Computed values

Calculations on an O atom (bonded to 1 In, 1 Ga and 2 Zn; 3.06 Å from the defect) at an O vacancy holding one H (charge +1; as H on metal; the missing O was bonded to 2 In and 1 Ga; nearest metals In at 2.1 Å, In at 2.2 Å, Ga at 2.9 Å, Zn at 3.8 Å and Zn at 4.1 Å) in low-density a-InGaZnO4 (ρ = 5.53 g/cm³) with r2SCAN (remark: such values missed their lab check; a learned potential made the glass) yield a ¹⁷O quadrupolar coupling constant C_Q of -1.14 MHz and an asymmetry parameter of the nuclear quadrupole interaction of 0.71.